Calculated properties

According to r²SCAN+rVV10, aluminum barium oxide glass (Al₀.₆₈Ba₀.₃₂O₁.₃₄) (remark: a learned potential made the glass; this method failed its lab check; its conductivities tend to be low) has an AF thermal conductivity at 600 K of 0.839 W/(m·K).